Within HSE06 hybrid DFT, a P-on-C substitution adjacent to a N-on-C substitution in 4H-silicon carbide is found to have a double donor level (2+/+) above E$_{v}$ of 2.66 eV, a double donor level (2+/+) below E$_{c}$ of 0.48 eV, a donor level (+/0) above E$_{v}$ of 2.68 eV and a donor level (+/0) below E$_{c}$ of 0.46 eV. Within r2SCAN+rVV10, the O$_{3}$V(100) surface (No. 12) (terminated by VO$_{2}$ over O, from the bulk band edges) is found to have an ionisation energy of 7.2 eV. Within r2SCAN+rVV10, a random alloy of Bi1.917Ir0.083Te3 (R-3m) is found to have a mean Bi–Te NN distance of 3.16 Å and a mean Ir–Te NN distance of 2.71 Å. Within r2SCAN with HSE06 band edges, a Li-on-Ca substitution in B$_{2}$Ca$_{3}$N$_{4}$ (No. 58) (4g site at (0.25, 0.24, 0)) (remark: further charges may be stable) is found to have an acceptor level (0/−) above E$_{v}$ of 0.49 eV and an acceptor level (0/−) below E$_{c}$ of 3.08 eV. F on Te's site in Cu2MgSiTeSe3 (Cm) (in the growth that favours it most) was studied in r2SCAN with HSE06 band edges, where its formation energy (charge +1, Fermi level at VBM) equals 1.18 eV and its formation energy (charge -1, Fermi level at VBM) equals 3.46 eV. The (110) surface of Ti2C (Fd-3m) (ending in Ti2C over Ti2C) was studied in r2SCAN meta-GGA, where its mean specific surface energy equals 3.12 J m⁻² and its mean direction-averaged surface stress (tensile positive) equals 1.2 N/m. the Ba$_{3}$Hf$_{2}$O$_{7}$(100) surface (No. 139) (terminated by Ba$_{3}$Hf$_{2}$O$_{7}$ over Ba$_{3}$Hf$_{2}$O$_{7}$, from the bulk band edges) was studied in r2SCAN meta-GGA, where its electron affinity equals 0.4 eV. Interstitial H in AuGeAs (C2) was studied in HSE06 hybrid DFT, where its donor level (+/0) above E$_{v}$ equals 0.45 eV and its donor level (+/0) below E$_{c}$ equals 0.00 eV. Within HSE06 hybrid DFT, a Li-on-Mg substitution in HT-clinoenstatite magnesium metasilicate (Wyckoff 4e, x = 0, y = 0.74, z = 0.25) (remark: further charges may be stable) is found to have an acceptor level (0/−) above E$_{v}$ of 0.96 eV and an acceptor level (0/−) below E$_{c}$ of 5.62 eV. Within r2SCAN meta-GGA, the alpha-zinc orthovanadate(010) surface (terminated by half a plane of ZnO$_{2}$ over VO$_{2}$) is found to have a surface energy per unit area of 0.8 J m⁻². Within r2SCAN+rVV10, the InS$_{4}$Sb(011) surface (No. 10) (terminated by half a plane of Sb over 2 S) is found to have a mean in-plane tensile surface stress of -0.2 N/m. The (010) surface of TlPbI3 (Cmcm) (ending in half a plane of Tl over 2 I) was studied in r2SCAN+rVV10, where its surface energy per unit area equals 0.2 J m⁻². Within HSE06 hybrid DFT, interstitial F ($\mathrm{F_{i}}$) diffusion in aluminum oxide (No. 167) (corundum, +1 charge state) (remark: At the highest saddle the closed shell isn't the lowest electronic state) is found to have a migration barrier within the (0 0 1) plane of 2.71 eV. the ordered Hg$_{0.8}$Cd$_{0.2}$Te$_{0.2}$Se$_{0.8}$(101) surface (No. 119) (terminated by Hg over Se and Hg) was studied in r2SCAN+rVV10, where its E$_{vac}$ − E$_{F}$ equals 4.6 eV. The (111) surface of Mg2C (Fm-3m) (ending in Mg over C) was studied in r2SCAN meta-GGA, where its displacement of surface magnesium atoms away from the middle of the slab equals 0.01 Å. Within r2SCAN with HSE06 band edges, F vacancy in Mg2(SeO3)F2 (Pnma) (remark: further charges may be stable) is found to have a zero-phonon energy for hole capture at a centre of charge 0 of 4.97 eV, a Franck–Condon shift for hole capture at charge 0 of 1.48 eV, an average phonon energy for hole capture in charge state 0 of 52 meV, a Huang–Rhys factor (lower bound) for hole capture in the 0 charge state of 28.4, a ΔE$_{b}$ (classical, nonradiative hole capture, q = 0) of 2.05 eV and an emission peak energy for radiative hole capture in charge state 0 of 3.49 eV. Within r2SCAN with HSE06 band edges, a vacant Bi site in bismuth indate (No. 62) (growth conditions giving the lowest defect formation energy) (remark: further charges may be stable; The perfect crystal gains by a distortion that a defect or a carrier set off in another calculation, so it is probably unstable at 0 K, and these numbers are for the undistorted form) is found to have a formation energy (charge +1, Fermi level at VBM) of 2.77 eV, a formation energy (charge -1, Fermi level at VBM) of 4.43 eV and a formation energy (charge -3, Fermi level at VBM) of 6.29 eV. A titanium–oxygen divacancy in anatase titanium dioxide (No. 141) was studied in HSE06 hybrid DFT (remark: the host may rearrange around v_Ti(0)), where its association energy (positive = bound) for Fermi level in the middle of the gap equals 1.37 eV. Within r2SCAN with HSE06 band edges, a Zn-on-Sc substitution in rocksalt scandium nitride is found to have an acceptor level (0/−) above E$_{v}$ of 0.00 eV and an acceptor level (0/−) below E$_{c}$ of 0.92 eV. Within r2SCAN with HSE06 band edges, a Cl-on-O substitution in yttrium gallium garnet (No. 230) (growth conditions giving the lowest defect formation energy) is found to have a formation energy (charge +1, Fermi level at VBM) of -1.34 eV and a formation energy (charge -1, Fermi level at VBM) of 8.31 eV. A Ga-on-Cu antisite defect in chalcopyrite copper gallium telluride was studied in r2SCAN+rVV10 with HSE06 band edges (remark: further charges may be stable), where its emission linewidth at room temperature for hole capture by the +1 charge state equals 0.27 eV. C on O's site in K-phase YSiO2N (C2/c) (site 8f at 0.16 0.48 0.7) was studied in r2SCAN with HSE06 band edges (remark: By its imaginary polar vibration the perfect crystal would distort at 0 K, and these numbers are for the undistorted form), where its double acceptor level (−/2−) above E$_{v}$ equals 3.01 eV and its double acceptor level (−/2−) below E$_{c}$ equals 2.76 eV. Within r2SCAN+rVV10 with HSE06 band edges, an O-on-Cl substitution in AsCd$_{2}$Cl$_{2}$ (No. 14) (at (0.42, 0.2, 0.92), Wyckoff 4e, for the growth condition that minimizes the defect's E$_{f}$) is found to have a defect formation enthalpy with the Fermi energy at midgap of 0.35 eV. A neutral P vacancy in P2Se2O9 (Cc) (site 4a at 0.07 0.19 0.58, P-rich) was studied in r2SCAN meta-GGA, where its formation energy before relaxation equals 15.16 eV and its change in total magnetic moment equals 1 μB. Within HSE06 hybrid DFT, the MnNa$_{5}$O$_{4}$(010) surface (No. 31) (terminated by 2 Na over Na, from the bulk band edges) is found to have an electron affinity of 0.2 eV. Within HSE06 hybrid DFT, a H interstitial in Cu$_{2}$RbS$_{4}$V (No. 40) is found to have a donor level (+/0) above E$_{v}$ of 0.59 eV and a donor level (+/0) below E$_{c}$ of 1.56 eV. A Ni interstitial adjacent to substitutional As in c-silicon was studied in HSE06 hybrid DFT, where its association energy (positive = bound) for $\mathrm{As_{Si}}^{+}$ + $\mathrm{Ni_{i}}^{0}$ -> ($\mathrm{As_{Si}}$-$\mathrm{Ni_{i}}$)$^{+}$ equals -0.13 eV. Within r2SCAN meta-GGA, the B-tantala(20$\bar{1}$) surface (No. 15) (terminated by O over O (out of 3 O), Ta, O, 2 O (out of 3 O) and Ta) is found to have a surface energy per unit area of 1.3 J m⁻². Within HSE06 hybrid DFT, a F-on-O substitution adjacent to a B-on-Si substitution in zircon-type hafnium silicate is found to have a metastable acceptor level (0/−) above E$_{v}$ of 7.08 eV, a metastable acceptor level (0/−) below E$_{c}$ of 0.16 eV, a metastable double acceptor level (−/2−) above E$_{v}$ of 5.92 eV and a metastable double acceptor level (−/2−) below E$_{c}$ of 1.32 eV. Interstitial Li in In2O3 (Pbcn) (in the growth that favours it most) was studied in r2SCAN with HSE06 band edges, where its formation energy (charge +1, Fermi level at VBM) equals -1.23 eV and its formation energy (charge 0, Fermi level at VBM) equals 1.23 eV. Within PBE0, a vacant O site adjacent to a Sn-on-Ga substitution in IGZO (No. 10) (ordered alloy) is found to have an association energy (positive = bound) for $\mathrm{Sn_{Ga}}^{+}$ + $\mathrm{Va_{O}}^{2+}$ -> ($\mathrm{Sn_{Ga}}$-$\mathrm{Va_{O}}$)$^{3+}$ of -1.63 eV and an association energy (positive = bound) for $\mathrm{Sn_{Ga}}^{+}$ + $\mathrm{Va_{O}}^{0}$ -> ($\mathrm{Sn_{Ga}}$-$\mathrm{Va_{O}}$)$^{+}$ of 1.22 eV. Within HSE06 hybrid DFT, the Cs$_{2}$Cu$_{3}$F$_{12}$Sn(0001) surface (No. 166) (terminated by Cs over 3 F, from the bulk band edges) is found to have an ionisation energy of 8.0 eV.